First-principles data

## KCu3SSe (P3m1, No. 156)
r2SCAN+SOC results
average volume per atom: 24 Å3/atom

## V3Mo3Al2C4 (P-3m1)
PBEsol results
average volume per atom: 11 Å3/atom